Relaxed structures from a DFT study of the recoil ejection of F from the surface of initially bare Al(110), then modified (added F: 17.8 per nm²)

They can include metastable forms, forms that only their symmetry keeps from distorting, and reference structures, such as a clean host or a free molecule. Many lattices were held, and may come from another functional. Learned potentials proposed many of the starting structures, and made any amorphous part.

A slab (64 Al and 16 F atoms), relaxed in r2SCAN with the first 24 atoms held:
80
Lattice="11.281 0 0 0 7.9769 0 0 0 27.2" pbc="T T F"
Al 1.41 1.994 2
Al 4.23 1.994 2
Al 7.051 1.994 2
Al 9.871 1.994 2
Al 1.41 5.983 2
Al 4.23 5.983 2
Al 7.051 5.983 2
Al 9.871 5.983 2
Al 0 0 3.41
Al 2.82 0 3.41
Al 5.641 0 3.41
Al 8.461 0 3.41
Al 0 3.988 3.41
Al 2.82 3.988 3.41
Al 5.641 3.988 3.41
Al 8.461 3.988 3.41
Al 1.41 1.994 4.82
Al 4.23 1.994 4.82
Al 7.051 1.994 4.82
Al 9.871 1.994 4.82
Al 1.41 5.983 4.82
Al 4.23 5.983 4.82
Al 7.051 5.983 4.82
Al 9.871 5.983 4.82
Al 0.009 7.973 6.24
Al 8.454 0 6.268
Al 0.014 3.986 6.274
Al 2.823 3.989 6.288
Al 5.636 3.992 6.265
Al 8.457 3.986 6.286
Al 2.822 7.963 6.284
Al 5.632 7.96 6.27
Al 1.416 2.017 7.732
Al 4.226 2.006 7.728
Al 6.997 2.024 7.747
Al 9.869 2.029 7.69
Al 1.424 5.945 7.733
Al 7.038 5.939 7.714
Al 9.884 5.951 7.669
Al 4.243 5.922 7.819
Al 8.439 0.006 9.047
Al 11.257 0.022 9.085
Al 2.832 7.946 9.12
Al 8.435 3.992 9.203
Al 5.597 7.908 9.191
Al 0 4.002 9.287
Al 2.843 3.975 9.258
Al 5.633 4.009 9.352
Al 1.386 1.926 10.539
Al 9.762 1.965 10.503
Al 7.128 6.064 10.545
Al 9.85 6.062 10.487
Al 4.167 1.871 10.572
Al 7.006 1.863 10.559
Al 1.401 6.092 10.577
Al 11.106 0.094 11.844
F 2.457 4.066 12.918
F 5.377 4.082 12.9
F 8.229 4.073 12.935
Al 2.485 1.372 12.983
Al 8.268 1.36 12.958
F 11.004 4.073 13.048
Al 2.333 6.818 12.982
Al 8.238 6.77 12.953
F 3.769 5.899 13.767
F 3.806 2.308 13.932
F 6.93 2.279 13.959
Al 3.945 4.112 14.028
F 6.925 5.878 13.964
F 9.455 5.871 14.044
F 1.285 2.283 14.116
F 9.457 2.276 14.06
Al 6.772 4.076 14.083
F 1.234 5.876 14.136
Al 1.128 4.072 14.209
Al 9.59 4.074 14.193
F 5.34 4.121 15.199
F 2.606 4.129 15.28
F 8.147 4.08 15.305
F 10.991 4.07 15.356
